DFT results

amorphous SiO2 with 4.1 OH per nm², reaction O-H* + RuCp2 → O-Ru(C5H5)* + CpH (RuCp2 = bis(cyclopentadienyl)ruthenium), 1.45 nm² cell; r²SCAN+rVV10 (remark: this method missed its lab check on barriers; one patch of a glass that a learned potential made; the reference surface relaxed to a lower form; the slab has a lower form); apparent barrier (transition state vs. separated reactants) 0.58 eV